Simulation summary

Within PBEsol+D3, CdZnF4 in Cmmm (at 3 GPa) is found to have a lowest Γ-point phonon frequency excluding acoustic modes (imaginary reported as negative) of -83.06 cm-1.
Within r2SCAN, Na2NbO6Ta in R-3, #148 is found to have a lowest Γ-point phonon frequency excluding acoustic modes (imaginary reported as negative) of -127.6 cm-1, an orientationally averaged electronic relative permittivity εr,∞ of 5.117, a directionally averaged long-wavelength refractive index of 2.262 and a Δn (ne − no) of 0.020.
Within PBEsol, Ag2Li in P6/mmm, #191 is found to have a lowest Γ-point phonon frequency excluding acoustic modes (imaginary reported as negative) of -57.44 cm-1.
wurtzite AlSb ((10-10) biaxial strain, ε = -0.75%) was studied in PET-MAD-S 1.6+D3(BJ) (machine-learned potential), where its lowest Γ-point phonon frequency excluding acoustic modes (imaginary reported as negative) equals 46.33 cm-1.